Simulation summary

Task: estimate the r2SCAN with HSE06 band edges result for a hafnium vacancy (V(Hf)) in CuHfInS4 [Imma, #74] (under the most favorable growth conditions for the defect) (remark: further charges may be stable).
Answer: formation energy with Fermi level at valence band top (charge +2) 1.84 eV, formation energy with Fermi level at valence band top (charge +1) 2.17 eV, formation energy with Fermi level at valence band top (charge 0) 2.59 eV, formation energy with Fermi level at valence band top (charge -1) 4.12 eV, formation energy with Fermi level at valence band top (charge -2) 4.25 eV and formation energy with Fermi level at valence band top (charge -3) 5.48 eV